Relaxed structures from a DFT study of an O vacancy near the interface of amorphous Al2O3 on ZnO(11-20)

They can include metastable forms and reference structures, such as a clean host or a free molecule. Learned potentials proposed many of the starting structures, and made any amorphous part.

A periodic cell (Al100O277Zn128, charge +2), relaxed in HSE06:
505
Lattice="11.2082 10.4233 0 -11.2082 10.4233 0 0 0 24.4161" pbc="T T T"
Zn 7.543 13.125 0.246
Zn -3.703 13.152 0.243
O -7.251 7.166 0.517
O 3.944 7.177 0.493
O -1.551 1.738 0.589
O -3.639 4.639 0.649
Zn 3.837 5.17 0.602
O -3.654 10.059 0.592
O 7.55 10.052 0.572
Zn 9.545 10.203 0.587
Zn -1.665 10.251 0.61
O -1.506 12.199 0.583
Zn 3.836 15.591 0.604
O 1.864 4.64 0.734
O -3.662 15.049 0.71
O 1.873 15.063 0.74
Zn 1.991 18.337 0.747
Zn 1.854 2.627 0.77
O -1.739 7.303 0.823
Zn 2.006 7.932 0.782
Zn 7.623 7.934 0.795
Zn -3.576 7.959 0.822
O -9.202 9.813 0.804
O 2.005 9.828 0.817
O -7.43 12.514 0.839
O 3.789 12.512 0.821
Zn 1.879 13.067 0.786
O -1.743 17.711 0.825
Zn -1.881 5.267 0.934
Zn -7.461 10.503 0.93
Zn 3.75 10.506 0.91
Zn -1.901 15.681 0.92
Zn -0.859 2.525 2.25
Zn -4.557 5.213 2.217
Zn 4.827 7.822 2.25
O -4.493 12.519 2.2
O 6.726 12.519 2.176
O 4.726 4.663 2.279
O -4.519 7.213 2.35
O 6.681 7.219 2.345
Zn -6.377 7.818 2.256
O -6.335 9.807 2.342
O 4.871 9.811 2.329
O 10.381 9.779 2.342
Zn -10.175 10.406 2.338
Zn -4.488 10.567 2.305
Zn 6.727 10.559 2.284
Zn -0.855 12.97 2.266
O 4.743 15.079 2.273
Zn -4.572 15.641 2.262
O 1.039 1.976 2.376
O -0.801 4.531 2.37
O 1.118 7.191 2.429
Zn -0.734 7.835 2.426
O -0.828 9.791 2.352
Zn 1.033 10.419 2.351
O 1.044 12.408 2.373
Zn -6.335 13.118 2.386
Zn 4.882 13.111 2.372
O -0.803 14.967 2.366
Zn 1.036 15.67 2.446
O 1.121 17.62 2.419
Zn -0.736 18.247 2.419
Zn 1.036 5.236 2.453
Zn 7.615 13.053 3.84
O -1.736 1.969 3.922
O -3.622 4.605 3.898
Zn 3.873 5.239 3.947
O -7.297 7.214 3.906
O 3.91 7.218 3.908
O -3.598 9.803 3.907
O 7.604 9.804 3.897
O -7.303 12.401 3.946
O -1.736 12.398 3.93
O 3.904 12.398 3.926
Zn -3.597 13.057 3.857
O -3.624 15.031 3.927
Zn 3.877 15.659 3.935
Zn 2.026 2.576 3.962
O 2.024 4.56 3.99
Zn -1.749 5.179 3.99
O -1.717 7.163 4.002
Zn -3.585 7.817 3.963
Zn 2.042 7.844 4.019
Zn 7.616 7.817 3.961
O -9.183 9.816 3.982
O 2.026 9.813 3.984
Zn -7.306 10.414 3.959
Zn -1.731 10.419 3.972
Zn 3.904 10.41 3.954
Zn 9.474 10.412 3.956
Zn 2.029 13.009 3.963
O 2.024 14.991 3.99
Zn -1.75 15.606 3.991
O -1.725 17.589 3.997
Zn 2.044 18.268 4.009
Zn -0.783 2.567 5.529
Zn -4.519 5.197 5.526
Zn -6.368 7.802 5.544
Zn 6.705 10.402 5.542
O -4.496 12.39 5.52
O 6.707 12.387 5.495
Zn -0.786 12.999 5.542
Zn 4.842 13.015 5.535
O 4.818 14.999 5.548
O 1.087 1.954 5.582
O -0.779 4.55 5.592
O 4.819 4.577 5.554
Zn 1.086 5.181 5.597
O -4.502 7.176 5.595
O 1.1 7.162 5.626
O 6.699 7.18 5.598
Zn -0.774 7.785 5.609
Zn 4.833 7.799 5.557
O -6.366 9.778 5.565
O -0.786 9.767 5.595
O 4.835 9.775 5.568
O 10.415 9.769 5.586
Zn -10.133 10.398 5.587
Zn -4.497 10.408 5.552
Zn 1.081 10.402 5.589
O 1.085 12.38 5.576
Zn -6.362 13.017 5.556
O -0.78 14.979 5.593
Zn -4.516 15.623 5.554
Zn 1.084 15.613 5.602
O 1.099 17.594 5.617
Zn -0.779 18.21 5.598
O -3.569 4.535 7.136
O 3.903 12.365 7.144
Zn -3.554 12.981 7.137
Zn 7.647 12.975 7.11
O -1.696 1.924 7.169
Zn 2.046 2.559 7.175
O 2.042 4.54 7.201
Zn -1.702 5.153 7.214
Zn 3.908 5.175 7.184
O -1.689 7.134 7.245
O -7.296 7.163 7.178
O 3.912 7.155 7.202
Zn -3.557 7.778 7.203
Zn 2.042 7.772 7.232
Zn 7.637 7.773 7.215
O 2.032 9.747 7.198
O -9.183 9.764 7.204
O -3.563 9.753 7.176
O 7.628 9.751 7.173
Zn -7.31 10.388 7.167
Zn -1.695 10.369 7.238
Zn 3.903 10.382 7.181
Zn 9.496 10.364 7.223
O -1.689 12.349 7.183
O -7.292 12.371 7.177
Zn 2.038 12.998 7.168
O -3.569 14.963 7.16
O 2.03 14.977 7.218
Zn -1.7 15.581 7.223
Zn 3.895 15.608 7.171
O -1.702 17.565 7.226
Zn 2.04 18.208 7.225
Zn -4.5 5.158 8.732
O 6.728 12.327 8.746
Zn 4.877 12.991 8.719
O 1.123 1.926 8.817
Zn -0.755 2.51 8.769
O -0.756 4.496 8.847
O 4.854 4.538 8.805
Zn 1.107 5.131 8.804
Zn -6.344 7.778 8.78
Zn 4.855 7.761 8.817
O 4.834 9.735 8.802
O -6.351 9.752 8.769
Zn 6.713 10.339 8.811
Zn -10.134 10.361 8.814
Zn -4.473 10.354 8.813
Zn 1.094 10.364 8.795
O -4.457 12.337 8.788
O 1.124 12.342 8.802
Zn -6.312 12.98 8.76
Zn -0.751 12.951 8.79
O -0.762 14.932 8.846
O 4.838 14.973 8.801
Zn -4.478 15.576 8.777
Zn 1.093 15.59 8.832
Zn -0.759 18.181 8.825
O -4.473 7.133 8.858
O 1.122 7.11 8.886
O 6.724 7.133 8.876
Zn -0.748 7.747 8.85
O -0.765 9.72 8.88
O 10.415 9.737 8.874
O 1.119 17.573 8.872
O -3.538 4.476 10.314
O 3.964 12.364 10.332
Zn 7.679 12.908 10.331
Zn 2.114 13.019 10.338
O -1.671 1.832 10.401
Zn 2.13 2.527 10.367
O 2.057 4.52 10.423
Zn 3.952 5.118 10.431
O -7.264 7.146 10.414
Zn -3.507 7.735 10.449
Zn 2.102 7.714 10.447
O -9.171 9.75 10.409
O -3.539 9.69 10.416
O 2.048 9.67 10.386
O 7.615 9.686 10.433
Zn -7.301 10.38 10.357
Zn 3.907 10.38 10.406
O -1.639 12.241 10.419
O -7.212 12.374 10.406
Zn -3.491 12.928 10.376
O -3.528 14.912 10.354
Zn 3.889 15.593 10.405
Zn -1.68 5.102 10.456
O -1.638 7.074 10.494
O 3.955 7.1 10.476
Zn 7.683 7.722 10.479
O 2.023 14.992 10.463
Zn -1.657 15.515 10.507
O -1.655 17.512 10.452
Zn 2.08 18.202 10.453
Zn -1.666 10.248 10.57
Zn 9.504 10.243 10.566
Zn -0.675 2.397 11.937
Zn -4.487 5.097 11.907
O -6.294 9.755 11.924
Zn -6.349 7.769 12.04
O 4.763 9.715 12.045
Zn 1.119 10.279 11.964
O 6.763 12.204 12.008
O 1.248 12.251 11.985
Zn -0.647 12.829 11.978
Zn 4.894 12.949 11.966
Zn -4.34 15.502 12.047
O 1.211 1.851 12.053
Zn 1.174 5.052 12.082
Zn 4.884 7.742 12.105
Zn -10.022 10.245 12.136
O -4.362 12.255 12.081
Zn -6.261 12.909 12.062
O -0.66 14.79 12.104
O -6.255 14.94 12.09
O 4.865 14.963 12.065
Zn -0.747 18.056 12.106
O -0.709 4.394 12.182
O -4.487 7.064 12.203
Zn -0.764 7.592 12.201
O -0.675 9.568 12.236
Zn -4.384 10.21 12.162
Zn 6.695 10.153 12.178
Zn 1.156 15.583 12.203
O -0.69 20.052 12.222
O 1.19 7.059 12.348
O 6.74 7.066 12.282
O 1.227 17.622 12.256
O -3.372 4.083 13.111
O -3.058 9.202 13.22
O 8.11 9.254 13.201
O -8.555 9.46 13.237
O 3.684 12.1 13.219
O -3.136 14.548 13.183
O -1.948 16.925 13.246
O 2.497 4.214 13.276
O -1.991 6.496 13.319
O 2.478 9.464 13.344
O -7.531 12.066 13.34
O 2.492 14.651 13.318
O -1.811 11.945 13.437
O 9.339 12.049 13.426
Al 7.706 12.803 13.383
Al 2.143 12.925 13.424
O 3.774 17.243 13.408
Al 2.131 2.48 13.469
O 3.762 6.779 13.469
Al -7.057 10.363 13.503
Al -3.366 12.86 13.461
Al -1.837 4.778 13.565
Al 4.044 5.007 13.572
Al -3.412 7.529 13.559
Al 7.892 7.556 13.598
Al 2.267 7.672 13.627
Al 4.015 15.484 13.612
Al 2.311 18.217 13.596
Al 4.086 10.448 13.702
Al -1.488 15.237 13.705
Al 9.631 9.933 13.93
Al -1.541 9.89 13.986
O 5.617 10.047 14.398
O -5.61 10.056 14.383
O 0.699 13.256 14.37
O 0.241 15.934 14.402
O 0.739 2.939 14.49
O -0.057 0.314 14.605
O 0.079 10.685 14.573
Al -0.734 2.004 14.824
O -4.369 12.442 14.828
O 6.829 12.427 14.834
O -1.208 18.776 14.848
Al 1.619 9.974 14.897
Al -0.713 12.349 14.869
O -6.324 14.635 14.879
O 4.936 14.658 14.859
O -1.583 3.835 15.023
O -1.115 8.413 15.036
O -1.604 14.056 15.115
O 1.396 18.553 15.111
O 1.595 8.19 15.235
Al -0.016 17.482 15.177
O -3.756 7.271 15.281
O 7.562 7.336 15.347
Al -4.378 10.713 15.382
Al 6.831 10.704 15.408
O 2.98 10.871 15.408
Al 1.308 14.72 15.391
O -2.608 10.438 15.484
O 8.586 10.386 15.515
Al 1.39 4.126 15.706
Al -10.178 9.88 15.735
O 2.772 15.974 15.682
O 2.65 5.484 15.774
O -8.719 10.757 15.86
Al 6.209 13.665 15.946
O 2.516 13.457 16
Al -4.974 13.622 15.987
O 2.541 2.977 16.24
Al -2.299 7.696 16.193
Al 3.872 4.117 16.348
O -4.299 4.861 16.256
O -6.245 7.734 16.32
O 5.002 7.696 16.314
Al 0.196 7.963 16.314
Al 3.821 14.593 16.288
O -4.349 15.28 16.275
Al -2.188 18.251 16.28
Al -4.965 6.5 16.441
Al 6.36 6.542 16.429
O -1.105 1.878 16.555
O -0.976 12.136 16.623
O -0.891 17.084 16.645
O -0.958 6.665 16.723
Al -1.383 3.605 16.78
O 0.217 4.403 16.93
Al 3.447 6.748 16.91
Al 3.271 11.985 16.851
O 4.753 13.122 16.932
Al -1.236 13.89 16.855
O 0.343 14.749 16.931
O -4.863 10.524 17.048
Al -7.982 11.891 17.01
O -6.422 13.084 16.968
Al 3.424 17.184 16.964
Al -1.739 10.488 17.088
O 6.335 10.527 17.078
Al 9.475 10.643 17.08
O -0.118 20.186 17.209
O -0.189 9.449 17.342
O 7.383 13.204 17.334
O -3.806 13.178 17.36
O 4.508 5.39 17.501
O 4.583 15.829 17.463
O 1.424 7.009 17.628
O -2.653 8.747 17.556
Al -6.18 9.129 17.635
Al 5.008 9.121 17.606
O 8.702 8.797 17.685
O 1.715 17.213 17.716
O 3.89 10.46 17.812
Al -3.756 15.015 17.939
Al -3.8 4.628 17.955
O -4.062 6.546 18.012
O -7.206 10.511 17.977
Al 0.159 16.317 17.999
O -4.004 16.996 18.015
Al -0.03 5.876 18.099
O -2.021 4.497 18.198
Al -4.139 11.681 18.221
Al 7.056 11.725 18.223
O -1.985 14.88 18.163
O 3.735 7.887 18.291
O -7.365 7.904 18.382
O 2.161 12.019 18.383
O -2.496 11.106 18.614
O 8.697 11.169 18.605
O -9.019 12 18.582
Al -3.652 8.065 18.843
O 2.799 14.591 18.849
O 2.759 4.18 18.925
Al 7.58 8.087 18.869
Al -0.116 19.456 18.859
Al 4.508 14.947 19.049
Al 4.495 4.514 19.077
Al 2.251 7.67 19.095
Al -0.156 8.989 19.063
O -5.076 9.095 19.129
O 6.087 9.055 19.116
Al 1.339 13.484 19.056
O -0.53 17.732 19.127
Al 2.334 18.065 19.133
Al 1.335 3.026 19.195
Al 2.806 10.571 19.18
O -4.955 14.587 19.219
O 6.251 14.568 19.235
O -0.652 7.285 19.25
O -9.589 9.231 19.303
Al -8.365 10.523 19.283
O -0.342 12.829 19.326
O -0.34 2.374 19.396
O 1.595 9.265 19.39
O 0.418 15.187 19.439
O 0.366 4.733 19.453
Al -1.252 3.919 19.791
Al -1.218 14.391 19.758
O -4.89 11.893 19.903
O 6.29 11.887 19.889
Al -1.518 11.712 20.081
Al 9.688 11.663 20.105
O 10.376 9.935 20.196
O -2.579 2.745 20.305
O -0.873 9.976 20.296
O -2.556 13.211 20.29
O 2.14 6.651 20.434
Al -5.474 10.255 20.433
Al 5.712 10.25 20.415
O -3.137 7.719 20.479
O 8.142 7.74 20.489
Al 6.965 13.544 20.533
Al -4.232 13.555 20.506
O 2.188 17.077 20.488
O 3.91 10.321 20.621
Al 2.299 15.237 20.646
Al 2.322 4.826 20.699
O -7.266 10.27 20.704
Al -1.417 17.4 20.654
O 4.188 4.763 20.805
Al -1.53 6.937 20.798
O 1.78 13.452 20.833
O 4.181 15.176 20.779
O 1.765 3.069 20.946
O -1.766 5.184 20.941
O -1.732 15.668 20.904
O -4.343 4.362 21.816
O -0.187 7.628 21.796
O -4.564 9.66 21.829
O 6.626 9.65 21.802
O -4.331 14.804 21.786
O -0.171 18.076 21.763
O -1.063 1.15 21.973
Al -0.331 10.018 22.027
O -9.811 10.56 22.01
O -1.025 11.687 21.981
Al -0.319 20.324 21.958
Al 5.295 5.08 22.117
O -5.748 6.834 22.149
O 5.46 6.839 22.139
Al 1.592 7.132 22.116
Al -4.125 7.795 22.093
Al 7.095 7.787 22.101
O 1.386 10.618 22.053
Al 5.276 15.501 22.101
Al 1.608 17.513 22.144
Al 1.652 1.935 22.227
Al 1.653 12.425 22.197
Al 3.142 10.132 22.316
O 1.815 15.69 22.341
O 1.839 5.331 22.372
Al -8.058 10.09 22.366
Al -2.562 4.917 22.543
O 2.936 8.289 22.493
Al -2.561 15.378 22.496
O -8.267 8.257 22.555
O -2.668 6.821 22.696
O -7.903 11.972 22.732
O 3.308 12.016 22.697
O -2.728 17.222 22.763
O -2.408 3.274 23.101
O -2.442 13.743 23.109
Al -1.079 2.239 23.376
Al -6.617 7.914 23.412
Al 4.574 7.932 23.382
Al -1.077 12.759 23.384
O -1.03 19.641 23.448
O 0.679 2.688 23.519
O -1.034 9.265 23.465
O 4.513 9.817 23.548
O 0.692 13.259 23.487
O -6.574 14.582 23.499
O 4.623 14.593 23.493
O -0.896 5.327 23.604
Al -0.961 7.406 23.562
O -6.676 9.793 23.59
Al -4.842 10.162 23.596
Al 6.359 10.166 23.579
O -5.084 11.994 23.629
O 6.128 11.997 23.606
O -0.909 15.743 23.583
Al -0.974 17.784 23.551
Al -6.654 12.807 23.669
Al 4.563 12.819 23.652
Al 0.855 5.168 23.783
O -4.792 8.241 23.785
O 6.387 8.26 23.778
Al 0.843 15.48 23.751
O 0.88 7.032 23.921
O 0.875 17.398 23.901
